Simulation summary

## Ge, H_i center
HSE06 results
metastable charge-state transition level (1+/0) referenced to the VBM: 0.67 eV
metastable charge-state transition level (1+/0) under the CBM: 0.08 eV
metastable charge-state transition level (0/1−) referenced to the VBM: 0.23 eV
metastable charge-state transition level (0/1−) under the CBM: 0.52 eV

## polar orthorhombic HfO2 (Pca21, #29), Mg_Hf-Si_Hf pair
r2SCAN results
metastable charge-state transition level (1−/2−) referenced to the VBM: 0.66 eV